Simulation summary

| Crystal | Space group | System | Functional | Remark | Result |
|---|---|---|---|---|---|
| tetragonal LaSi$_{2}$ | I4$_{1}$/amd | off-stoichiometric, +0.2 at.% Si | RPBE + dilute-defect thermodynamics | the same calculation in r2SCAN missed its lab check on diffusion in compounds | effective activation energy of Si vacancy diffusion along the c axis at 300 °C (formation + migration) 1.58 eV; total effective activation energy Q$_{c}$ for diffusion parallel to the c axis by the La antisite/vacancy defect pair at 300 °C, sum of formation and migration terms 8.19 eV |
| ethylenediamine-promoted aqueous Si-O bond breaking by H2O in the Si(OSiH$_{3}$)$_{2}$(CH$_{3}$)-OSiH$_{3}$ cluster model of low-k carbon-doped oxide | - | plus 3 explicit H2O, etchant conc. 1 M, proceeding associatively | r2SCAN-D4/SMD//B3LYP-D4 | this method missed its lab check | Gibbs energy of activation at 25 °C taken as the largest increase from the reactants or any preceding minimum 55.1 kJ mol⁻¹; log10 k (Eyring, per bond, k in s⁻¹, 25 °C, 1 M etchant) 3.1 |
| low-density amorphous InGaZnO$_{4}$ (5.53 g/cm³) | - | O atom (bonded to 1 In, 1 Ga and 2 Zn; 2.61 Å from the defect) at an O vacancy holding one H (charge -1; as H on metal; the missing O was bonded to 3 In and 1 Zn; nearest metals In at 1.7 Å, Zn at 2.0 Å, In at 2.5 Å, In at 2.7 Å and In at 2.8 Å) | HSE06 on r2SCAN geometries | such values missed their lab check; a learned potential made the glass; it may ionize in a larger cell; metals trap two of the electrons, and in HSE06 such forms are almost never as stable as charge +1 | ¹⁷O NMR quadrupolar coupling parameter C_Q -3.19 MHz |
| [Zn(HO$_{2}$)(H$_{2}$O)$_{5}$]⁺(aq) | - | octahedral, singlet, ligand bound by 1 O, protonated at O; ligand, in any protonation state: peroxide | ωB97M-V/SMD//B3LYP-D4 with no outer waters | - | q$_{IAO}$(Zn) 1.56 e; HO$_{2}$ ligand charge (IAO) -0.81 e; average intrinsic atomic orbital (IAO) charge per coordinated water molecule 0.05 e; IAO partial charge of the most positively charged hydrogen atom 0.433 e |
| the gas-phase dissociative electron attachment e⁻ + SnMe3(SiH3) → SnMe3 + SiH3⁻ | - | - | CCSD(T)//ωB97X-D3(BJ) | not checked against measurements | thermochemical threshold E$_{th}$(0 K) 1.51 eV |
| polar orthorhombic Hf$_{0.5}$Zr$_{0.5}$O$_{2}$ with Ge substituting for 6.25% of the cations | - | (001) thin film under -2% epitaxial strain, equal biaxial, one Hf$_{15}$Zr$_{15}$Ge$_{2}$O$_{64}$ SQS supercell, single-domain, Cartesian 1 along the longest lattice vector of the polar cell, 3 along +P with fluorite as the zero of polarization | r2SCAN+rVV10 | not checked against measurements | piezoelectric coefficient e$_{33}$ -1.16 C/m2; piezoelectric coefficient e$_{31}$ -1.55 C/m2; piezoelectric coefficient e$_{32}$ -1.95 C/m2; piezoelectric coefficient e$_{15}$ -0.19 C/m2; piezoelectric coefficient e$_{24}$ 0.83 C/m2 |
| m-HfO$_{2}$ | - | lanthanum–hydrogen defect pair (La$_{Hf}$–H$_{i}$), charge -1, spin 1/2, about C1 symmetry, nucleus: Hf with 7 O at 2.03 to 2.26 Å and 1 H at 2.37 Å, with the most spin | PBEsol on HSE06 geometries | this charge is never the stable one | Voronoi spin population of the atom 0.253 electrons |
| amorphous ternary oxide containing indium and gallium in a mole ratio of 1 to 5 | - | H atom (neighbours Ga at 1.57 Å (which has 3 O), Ga at 1.76 Å (4 O); nearest O at 2.29 and 2.52 Å) at an O vacancy holding one H (charge 0; as H on metal; the missing O was bonded to 3 Ga; nearest metals Ga at 1.7 Å, Ga at 1.8 Å, Ga at 2.2 Å, Ga at 3.4 Å and Ga at 3.5 Å) | HSE06 on r2SCAN geometries | not checked against measurements; a learned potential made the glass; it may ionize in a larger cell; this form is never the stable one in HSE06 | ¹H isotropic hyperfine coupling constant 12 MHz; weakest principal hyperfine coupling to the hydrogen-1 nucleus 10.5 MHz; ¹H HFCC (intermediate-magnitude principal component) 10.7 MHz; principal ¹H hyperfine coupling constant of greatest magnitude 14.7 MHz |
| the gas-phase dissociation Cu(NEt2)⁻ → Cu⁻ + NEt2 | - | - | ωB97M-V//ωB97X-D3(BJ) | not checked against measurements | E$_{diss}$ at 0 K 1.63 eV |
| one Al atom on free-standing monolayer 1H-TaS2 with one Ta vacancy | - | where it lands | rev-vdW-DF2 | the same calculation in r2SCAN+rVV10 missed its lab check | distance of the atom from the monolayer mid-plane 0.79 Å |
| reaction Ta(N(CH3)2)5* → Ta(CH3NCH2)(N(CH3)2)4* + H* on Al-terminated Al3Ta(110) | - | - | rev-vdW-DF2 | this method puts whole depositions too far uphill | energy change of the surface reaction, each species adsorbed on its own 0.01 eV |
| aqueous [Mn(HO$_{2}$)$_{3}$(H$_{2}$O)$_{3}$]⁻ ion | - | distorted octahedral, sextet, ligand bound by 2 O and 1 OH, protonated at O ×2 and coordinated O; ligand, in any protonation state: peroxide | B3LYP-D4/C-PCM with no outer waters | - | O-H bond distance (most positive H) 0.970 Å; E$_{ZPE}$ 321.8 kJ mol⁻¹; coordination number of manganese 6 |